tetragonal Cr9Te [P4/nmm, #129], double counting: fixed, bands: r2scan, kelvin: 600
functional: r2SCAN+DMFT at 600 K with no U on the anions and a fixed double counting
magnetic ions' share of the states at the poorer edge of the gap by DMFT, taken as 0 if there is no gap or a wide band sets it: 0.00 %

orthorhombic YMgPTe [Pnma, #62]
functional: r2SCAN+rVV10
net moment: 0.00 μB/atom

monoclinic TiTeF8 [P21/c, #14]
functional: r2SCAN+rVV10
energy of formation: -2.95 eV/atom

rhombohedral Li3PbTe [R-3m, #166]
functional: r2SCAN+rVV10
net moment: 0.00 μB/atom

monoclinic K2Cd4MnO4(ClO4)(OH)8 [P21, #4]
functional: r2SCAN
net moment: 0.00 μB/atom

KLiLa5MoTc4O18 [Pc]
functional: HSE06
remark: the magnetic order is undecided
largest atomic moment: 1.63 μB
magnetisation: 0.09 T
lead of parallel spins over the best other order: -177 meV per magnetic atom

monoclinic RbCeHgO3 [C2/m, #12]
functional: r2SCAN
energy of formation: -2.20 eV/atom

Ta2VBi [I4/mcm]
functional: r2SCAN+rVV10
largest atomic moment: 1.91 μB
magnetisation: 0.00 T
size of the spin polarisation at Fermi level: 0.00 %
lead of parallel spins over the best other order: -189 meV per magnetic atom

trigonal ZnInHfN3 [P3m1, #156]
functional: r2SCAN
volume: 13.2 Å³/atom

monoclinic Cs2RbFeBr5F [Cm, #8]
functional: r2SCAN+U
net moment: 0.00 μB/atom

orthorhombic Mn3WN4 [Pmn21, #31]
functional: HSE06
calculated least direct gap: 2.84 eV

orthorhombic ReRuOsIr [Amm2, #38]
functional: r2SCAN
density: 19.84 g/cm³
energy above competing phases: 1 meV/atom
cohesive energy: 7.44 eV/atom
states at Fermi level: 0.50 per eV per atom

monoclinic NaTiHg [P21/m, #11]
functional: r2SCAN
energy of formation: -0.12 eV/atom

trigonal MgSc2GaZrN5 [P3m1, #156]
functional: r2SCAN
energy of formation: -1.58 eV/atom

monoclinic CuAuTa2Se5 [P21/m, #11]
functional: r2SCAN+rVV10
energy of formation: -0.60 eV/atom

orthorhombic AcCoNi4 [Cmmm, #65]
functional: r2SCAN
density: 9.70 g/cm³
cohesive energy: 4.57 eV/atom
states at Fermi level: 0.767 per eV per atom

rhombohedral Sr3Sn3Bi4 [R-3m, #166], treated as non-magnetic
functional: r2SCAN
volume: 36.3 Å³/atom

rhombohedral Fe3Ir4Si [R-3m, #166]
functional: r2SCAN
energy of formation: -0.18 eV/atom

Y3HfPt4PbBi3 [P-43m], temperature: 300
functional: scattering in proportion to the density of states in r2SCAN with spin-orbit coupling
Seebeck coefficient without doping at 300 K, with scattering in proportion to the density of states: -7 μV/K

monoclinic Li10Ni7Co3O20 [C2/m, #12]
functional: r2SCAN+U
energy of formation: -1.56 eV/atom

rhombohedral Mn3IrCu8Te2 [R-3m, #166]
functional: r2SCAN
remark: the magnetic order is undecided
net moment: 0.28 μB/atom

orthorhombic Sn4O5F6 [Cmmm, #65]
functional: HSE06
net moment: 0.00 μB/atom

rhombohedral Tl3PbNi4O14 [R-3m, #166]
functional: r2SCAN
largest atomic moment: 1.79 μB
magnetisation: 0.14 T
lead of parallel spins over the best other order: 6 meV per magnetic atom

rhombohedral MnTcO3 [R-3, #148]
functional: r2SCAN+U
net moment: 0.40 μB/atom